First-principles data

Task: estimate the r2SCAN + SOC result for free carriers (electrons) in trigonal CsAl(SO₄)₂ in P3̄m1.
Answer: largest ratio of power factor to scattering time at room temperature 3.0 ×10¹⁰ W/(m K² s), largest ratio of power factor to scattering time at 600 K 8.3 ×10¹⁰ W/(m K² s) and largest ratio of power factor to scattering time at 900 K 15 ×10¹⁰ W/(m K² s)

Q: What does HSE06 + SOC give for free carriers (electrons) in orthorhombic BaCaZr₂O₆ in Imm2?
A: The peak thermoelectric power factor per relaxation time at room temperature for a thermopower magnitude of 100 μV/K or more is 11 ×10¹⁰ W/(m K² s).

Q: What does r2SCAN + SOC give for electrons in Zn2BeO3 in Imm2?
A: The largest ratio of power factor to scattering time at room temperature is 2.3 ×10¹⁰ W/(m K² s), the largest ratio of power factor to scattering time at 600 K is 6.3 ×10¹⁰ W/(m K² s) and the largest ratio of power factor to scattering time at 900 K is 11 ×10¹⁰ W/(m K² s).

Q: What does r2SCAN + SOC give for valence-band holes in monoclinic Sn₂WO₅ in P2₁/c?
A: The largest ratio of power factor to scattering time at room temperature is 9.3 ×10¹⁰ W/(m K² s), the largest ratio of power factor to scattering time at 600 K is 14 ×10¹⁰ W/(m K² s) and the largest ratio of power factor to scattering time at 900 K is 15 ×10¹⁰ W/(m K² s).

Q: What does r2SCAN + SOC give for free carriers (electrons) in monoclinic GeAsSe in C2/m (remark: The undoped crystal's own electrons and holes change the coefficient by 10 μV/K or more up to 10¹⁸ per cm³ at 600 K and up to 10¹⁹ at 900 K, and the second set's often at heavier doping and lower temperature too. Those values hang on the gap, and on giving electrons and holes the same relaxation time. r2SCAN usually makes a gap too narrow. HSE06 gives these bands a gap of 1.06 eV)?
A: The largest ratio of power factor to scattering time at room temperature is 19 ×10¹⁰ W/(m K² s), the largest ratio of power factor to scattering time at 600 K is 47 ×10¹⁰ W/(m K² s) and the largest ratio of power factor to scattering time at 900 K is 75 ×10¹⁰ W/(m K² s).

Task: estimate the r2SCAN + SOC result for free carriers (electrons) in monoclinic ZnTa₂O₆ in C2/m.
Answer: largest ratio of power factor to scattering time at room temperature 33 ×10¹⁰ W/(m K² s), largest ratio of power factor to scattering time at 600 K 49 ×10¹⁰ W/(m K² s) and largest ratio of power factor to scattering time at 900 K 51 ×10¹⁰ W/(m K² s)

Q: What does HSE06 + SOC give for free carriers (electrons) in tetragonal CaGaAlSe₄ in P4/nbm?
A: The peak thermoelectric power factor per relaxation time at room temperature for a thermopower magnitude of 100 μV/K or more is 9.3 ×10¹⁰ W/(m K² s).

Task: estimate the r2SCAN + SOC result for valence-band holes in tetragonal Ca₁₁Si₄O₁₈S in I4/mmm.
Answer: largest ratio of power factor to scattering time at room temperature 17 ×10¹⁰ W/(m K² s), largest ratio of power factor to scattering time at 600 K 19 ×10¹⁰ W/(m K² s) and largest ratio of power factor to scattering time at 900 K 20 ×10¹⁰ W/(m K² s)

Q: What does r2SCAN + SOC give for valence-band holes in tetragonal NdTe₂ in P4/nmm (remark: The undoped crystal's own electrons and holes change the coefficient by 10 μV/K or more up to 10²⁰ per cm³ at 300 K, up to 10²¹ at 600 K and up to 10²¹ at 900 K, and the second set's often at heavier doping and lower temperature too. Those values, of which some even have their sign reversed, hang on the overlap, and on giving electrons and holes the same relaxation time. r2SCAN can close a real gap)?
A: The largest ratio of power factor to scattering time at room temperature is 0.032 ×10¹⁰ W/(m K² s), the largest ratio of power factor to scattering time at 600 K is 0.083 ×10¹⁰ W/(m K² s) and the largest ratio of power factor to scattering time at 900 K is 0.047 ×10¹⁰ W/(m K² s).

Task: estimate the HSE06 + SOC result for free carriers (electrons) in Dion–Jacobson RbCa₂Ta₃O₁₀.
Answer: peak thermoelectric power factor per relaxation time at 600 K for a thermopower magnitude of 100 μV/K or more 7.8 ×10¹⁰ W/(m K² s) and peak thermoelectric power factor per relaxation time at 900 K for a thermopower magnitude of 100 μV/K or more 13 ×10¹⁰ W/(m K² s)

Task: estimate the r2SCAN + SOC result for valence-band holes in orthorhombic BaGa₂Se₂S₂ in Cccm.
Answer: largest ratio of power factor to scattering time at room temperature 7.2 ×10¹⁰ W/(m K² s), largest ratio of power factor to scattering time at 600 K 16 ×10¹⁰ W/(m K² s) and largest ratio of power factor to scattering time at 900 K 24 ×10¹⁰ W/(m K² s)

Task: estimate the r2SCAN + SOC result for electrons in CdSnSbP in I212121 (remark: The undoped crystal's own electrons and holes change the coefficient by 10 μV/K or more up to 10¹⁸ per cm³ at 600 K and up to 10¹⁹ at 900 K, and the second set's often at heavier doping and lower temperature too. Those values hang on the gap, and on giving electrons and holes the same relaxation time. r2SCAN usually makes a gap too narrow. HSE06 gives these bands a gap of 0.28 eV).
Answer: peak thermoelectric power factor per relaxation time at 600 K for a thermopower magnitude of 100 μV/K or more 9.3 ×10¹⁰ W/(m K² s)

Q: What does r2SCAN + SOC give for holes in Ba2LaAuO6 in Fm-3m?
A: The largest ratio of power factor to scattering time at room temperature is 13 ×10¹⁰ W/(m K² s), the largest ratio of power factor to scattering time at 600 K is 19 ×10¹⁰ W/(m K² s) and the largest ratio of power factor to scattering time at 900 K is 23 ×10¹⁰ W/(m K² s).

Task: estimate the HSE06 + SOC result for valence-band holes in orthorhombic BaCaTaN₃ in Cmcm.
Answer: largest ratio of power factor to scattering time at room temperature 36 ×10¹⁰ W/(m K² s), largest ratio of power factor to scattering time at 600 K 78 ×10¹⁰ W/(m K² s) and largest ratio of power factor to scattering time at 900 K 110 ×10¹⁰ W/(m K² s)

Q: What does r2SCAN + SOC give for free carriers (electrons) in tetragonal Cs₃Ta(O₂)₄ in I4̄2m?
A: The largest ratio of power factor to scattering time at room temperature is 9.8 ×10¹⁰ W/(m K² s), the largest ratio of power factor to scattering time at 600 K is 20 ×10¹⁰ W/(m K² s) and the largest ratio of power factor to scattering time at 900 K is 24 ×10¹⁰ W/(m K² s).

Task: estimate the r2SCAN + SOC result for free carriers (electrons) in orthorhombic Ba₃CaO₄ in Amm2.
Answer: peak thermoelectric power factor per relaxation time at room temperature for a thermopower magnitude of 100 μV/K or more 4.1 ×10¹⁰ W/(m K² s) and peak thermoelectric power factor per relaxation time at 600 K for a thermopower magnitude of 100 μV/K or more 27 ×10¹⁰ W/(m K² s)